First-principles data

Mg3Zn4O7 in R3m, +2% biaxial strain in the (0001) plane
functional: rigid-ion Morse (force field)
strain energy per atom: 6.801 meV atom⁻¹
avg. in-plane stress (+ = tension): 4.524 GPa

trigonal LaMgP2Pt2 in P-3m1, No. 164
functional: DFT (PBEsol)
cell volume per atom: 18.4 A^3/atom

orthorhombic CrIrRu5Ti in Amm2, No. 38, at 16 GPa
functional: DFT (r2SCAN)
maximum first-shell bond length around chromium: 2.702 Å
relative volume change: -4.798 %

trigonal As2BaCaLi2 in P-3m1, No. 164
functional: vdW-DF3-opt2
remark: without LO-TO splitting
highest phonon wavenumber at q = 0 (without LO–TO splitting): 392 cm^-1

monoclinic Pb2SSe4TeZn4 in Cm, No. 8
functional: DFT (PBEsol)
remark: without LO-TO splitting
highest phonon wavenumber at q = 0 (without LO–TO splitting): 330 cm^-1

tetragonal AlMgPt2 in P4/mmm, No. 123
functional: hybrid DFT (HSE06)
calculated band gap: 0.00 eV

hcp aluminum, +1.6% uniaxial strain along [0001], other dimensions held
functional: LDA (VWN)
DOS near EF (about ±0.2 eV): 0.410 states/eV per atom
average Fermi velocity: 15.27 10⁵ m/s

tetragonal HfMgPtRh in I-4m2, No. 119
functional: vdW-DF3-opt1
enthalpy of formation: -0.93 eV per atom

trigonal HfMn2Pt9 in P-3m1, No. 164
functional: hybrid DFT (HSE06)
remark: doubtful
enthalpy of formation: -0.82 eV per atom

Ba4CaSe5 in R-3m, +3.38% shear strain between [0001] and [1-100]
functional: PBEsol+D3(BJ)
calculated direct band gap: 2.027 eV

K2GeClBr3 in Immm
functional: MACE-MPA-0 (machine-learned potential)
remark: without LO-TO splitting
highest phonon wavenumber at q = 0 (without LO–TO splitting): 127 cm^-1

orthorhombic AlRhRu in Cmcm, No. 63, on the lattice of RuCoAl
functional: DFT (PBEsol)
lowest optical-branch frequency at the BZ center (negative for an imaginary mode): -111.2 cm^-1

monoclinic Ag2CdSeSiTe3 in Cm, No. 8
functional: DFT (r2SCAN)
cell volume per atom: 30.0 A^3/atom

rhombohedral ClF6K in R-3, No. 148
functional: DFT (PBEsol)
C44: 6.32 GPa
Poisson's ratio (Voigt–Reuss–Hill average): 0.297
polycrystalline longitudinal sound velocity: 2.842 km/s
polycrystalline shear wave velocity: 1.528 km/s
Debye characteristic temperature from elastic data: 207.2 K

monoclinic GeI4In2 in C2/m, No. 12
functional: MACE-MPA-0 (machine-learned potential)
bulk modulus B0: 10 GPa

tetragonal Nb3Ti in P4/mmm, No. 123
functional: DFT (LDA)
cell volume per atom: 16.8 A^3/atom